With DFT (PBEsol), we obtain for NaCd4P3 in R-3m an E_form of -0.15 eV/atom.
Calculations on orthorhombic V3CrMn in Cmcm with r2SCAN+rVV10 yield a N(E) within ~0.2 eV of EF of 0.647 states/eV per atom.